Calculations on OH-terminated amorphous HfO2 (6.7 nm⁻² initially) after OH-to-Cl exchange of 6.7 nm⁻² (cell area 1.20 nm²) with r²SCAN+rVV10 (remark: a rebuilt layer, which a real surface needn't reach; one patch of a glass that a learned potential made) yield a vacuum level offset between the modified and unmodified surfaces (modified minus unmodified), referenced to the bulk-like region of the slab of 2.23 eV. With a collision-limit estimate on r²SCAN-D4//PBE0-D3(BJ), we obtain for the gas-phase reaction V(SMe)4 → V(SMe)3 + SMe (remark: not checked against measurements) an upper limit of log10 k∞ (k∞ in s⁻¹) at 200 °C of -11.7, an upper limit of log10 k∞ (k∞ in s⁻¹) at 300 °C of -6.3 and an upper limit of log10 k∞ (k∞ in s⁻¹) at 400 °C of -2.5. With r²SCAN with HSE06 band edges, we obtain for Al_i in monoclinic B4 C1 (Cm, #8) (remark: a lower state may be missing; a charge may not be stable; the host's gap may be too narrow) a (2+/+) thermodynamic transition level above the valence band edge of 1.70 eV and a (2+/+) thermodynamic transition level below the conduction band edge of 2.09 eV. With PBEsol on r²SCAN geometries, we obtain for Au_Ti in cubic C1 Ti1 (Fm-3m, #225) (remark: not checked against measurements) a defect formation energy of dissolved Au, chemical potentials fixed by bulk Au and bulk Ti of 6.91 eV. Calculations on OH adsorbed on bare α-MoO3(010) (coverage 0.77 per nm², intact) with ωB97M-V//r²SCAN+rVV10 (remark: not checked against measurements) yield a binding energy to the surface (negative if bound) of -0.25 eV. Calculations on the Al_In-Si_In associate in bixbyite In2O3 (charge +1, on the In site with 6 O at 2.18 Å and the In site with 6 O at 2.13 to 2.23 Å, atom: O with 1 Si at 1.69 Å and 2 In at 2.36 to 2.47 Å, 1.7 Å from the defect) with r²SCAN ΔSCF (remark: such values missed their lab check) yield an O 1s BE shift vs. pristine crystal of 0.78 eV, an O 1s BE shift due to initial-state effects, relative to the perfect lattice of 0.44 eV and a final-state contribution to the O 1s core-level shift relative to the perfect crystal of 0.34 eV. With r²SCAN+rVV10, we obtain for the polar Pca2₁ phase of HfO2 with 3.12 cat.% Ba and compensating vacancies on 1.56% of O sites ((001) layer biaxially strained by -2%, one Hf31BaO63 quasirandom cell, no configurational averaging) a ρ of 10.656 g/cm3 and an ω_eff of the polar phonons of 323 1/cm. With DFT-HSE06, we obtain for Pb_Ga in rhombohedral Ga1 In1 O4 Zn1 (R3m, #160) (remark: a lower state may be missing; a charge may not be stable; this method missed its lab check on levels) a zero-phonon line for hole capture in charge state 0 of 2.59 eV, a reorganization energy for hole capture by the q = 0 defect of 0.92 eV, a mean phonon energy of the q → q + 1 hole-capture transition with q = 0 of 70 meV, a lower-bound Huang-Rhys factor for capture of a hole by the defect with charge 0 of 13.2, a classical activation energy for non-radiative capture of a hole by the defect with charge 0 of 0.75 eV and a peak photon energy emitted if hole capture by the 0 charge state is radiative of 1.67 eV. Calculations on CH2CCH adsorbed on Si-terminated PtSi(011) (axes b < a < c) with rev-vdW-DF2 yield a net charge of the adsorbed species by Bader analysis of -1.37 e, a work function change upon adsorption at one adsorbate per 1.58 nm² of -0.22 eV and a highest harmonic vibrational frequency of the adsorbate of 3114 1/cm. With DFT-HSE06, we obtain for H on O's site in Dy2O3 (Ia-3) (with the pure elements as reservoirs) (remark: the guest's 4f shell is frozen; not checked against measurements) a defect formation enthalpy with the Fermi energy at midgap of 3.76 eV, a most stable charge state with the Fermi level at midgap of 1 e, an energy of formation for net charge +1 with the electron chemical potential at the VBM of 1.02 eV and an energy of formation for net charge -1 with the electron chemical potential at the VBM of 10.68 eV. Calculations on the dissociation of adsorbed O2 into 2 O adatoms on Ru(0001) at a Cp coverage of 1.9 nm⁻² (A = 1.59 nm²) with harmonic transition-state theory on RPBE//rev-vdW-DF2 (remark: any barrier to entering the layer is left out; the saddle is mainly another motion than the bond's breaking) yield a log10 of the reactive sticking coefficient at 300 °C, neglecting site blocking by the layer of 0.0. Calculations on HCl adsorbate on Ni-terminated δ-Ni2Si(100) (lattice axes b < a < c) with rev-vdW-DF2 (remark: this method missed its lab check; some starts fell apart, so it may be short-lived) yield a ΔE_ads (negative for stable adsorption) of -0.49 eV. With harmonic transition-state theory on rev-vdW-DF2, we obtain for decomposition of adsorbed CCC to adsorbed C2 and adsorbed atomic carbon on Co/Si-terminated CoSi(100) (remark: this method missed its lab check on barriers) a base-10 logarithm of the forward reaction rate constant in s⁻¹ at 200 °C of -0.1, a base-10 logarithm of the forward reaction rate constant in s⁻¹ at 300 °C of 2.2 and a base-10 logarithm of the forward reaction rate constant in s⁻¹ at 400 °C of 3.8. With ωB97X-D3(BJ), we obtain for the transition state of the gas-phase silylation Ir(acac)(cod) + Si2H6 → Ir(SiH3)(cod) + SiH3OC(CH3)(CHC(CH3)(O)) (singlet path, step 2 of 2; acac: acetylacetonate, cod: 1,5-cyclooctadiene) an Ir-O bond length (bond that breaks during the reaction) of 2.23 angstrom, a Mayer bond order of the Ir–O bond broken in the reaction of 0.36, a Si···Si separation for the bond broken by the reaction of 3.22 angstrom, a Mayer bond order of the breaking Si–Si bond of 0.07, an Ir–Si distance (bond formed in the reaction) of 2.35 angstrom and a MBO of the Ir–Si bond that forms in the reaction of 0.96. With HSE06-D3(BJ)//r²SCAN+rVV10, we obtain for H2 adsorbed on product surface of O-H* + MoF6 → O-MoF5* + HF on methylated amorphous SiO2 (a model for SiOCH with 2.8 Si-CH3 and 1.4 OH per square nanometer) (supercell area of 1.45 nm²) (remark: not checked against measurements; one patch of a glass that a learned potential made; the slab may have a lower form) a molecular adsorption energy (negative if bound) of -0.12 eV. Calculations on gaseous AlH3 with rev-vdW-DF2//r²SCAN+rVV10 (remark: only r2SCAN+rVV10 has a lab check's verdict) yield a ΔE for 2 monomers → dimer, per dimer of -1.59 eV.